Computed values

We ran HSE06 (relaxed in HSE06) on interstitial H in amorphous InGaZnO4 (cooled at 270 K/ps) (168-atom sample no. 6) (remark: a learned potential made the glass; not checked against measurements; the RPA puts such levels lower in energy) and found that its (+1/-1) transition level below the conduction band minimum (most stable site for each charge state, hydride only for charge -1) is -0.96 eV and its thermodynamic (+1/-1) level measured downwards from the conduction band minimum, with the site optimized separately for each charge state is -0.39 eV. We ran r2SCAN on interstitial O in a non-crystalline In-Ga-Zn mixed oxide (In:Ga:Zn = 5:1:3 by moles of metal) (at a site where it rests at charge 0 as a peroxide ion, with O bonded to Zn at 2.02 Å, Zn at 2.10 Å, In at 2.23 Å, and O bonded to Zn at 2.00 Å, In at 2.31 Å) (remark: a learned potential made the glass; not checked against measurements, and a related check on crystals missed; a single hole may be bound too weakly; one site in one model) and found that its (0/-) defect level below the bottom of the conduction band is 0.73 eV, its (-/2-) defect level below the bottom of the conduction band is 0.70 eV, its (0/-) defect level above the top of the valence band is 0.36 eV and its (-/2-) defect level above the top of the valence band is 0.39 eV. We ran HSE06 (relaxed in HSE06) on O_i in a-In-Ga-O (In:Ga = 1:5) (site that forms a peroxide in charge state 0, with one O bonded to Ga at 1.85 and 2.34 Å and the other to Ga at 1.96 Å and In at 2.18 Å) (remark: a learned potential made the glass; not checked against measurements, and a related check on crystals missed; one site in one model; includes a lasting rearrangement of the glass) and found that its (0/-) defect level below the bottom of the conduction band is 1.20 eV, its (-/2-) defect level below the bottom of the conduction band is 1.86 eV, its (0/2-) defect level above the top of the valence band is 1.79 eV, its (0/-) defect level above the top of the valence band is 2.13 eV and its (-/2-) defect level above the top of the valence band is 1.46 eV. When interstitial O2 in an amorphous In–Ga–Zn oxide with atomic ratio In:Ga:Zn = 2:1:2 (at the edge of a void, settling at charge 0 as a triplet O2 molecule attached by a 2.57 Å O–In bond, the remaining O having zero metal coordination) is calculated with HISS (remark: a learned potential made the glass; not checked against measurements, and a related check on crystals missed; one site in one model), the (0/2-) defect level below the bottom of the conduction band is 1.04 eV, the (0/-) defect level below the bottom of the conduction band is 1.29 eV and the (-/2-) defect level below the bottom of the conduction band is 0.79 eV.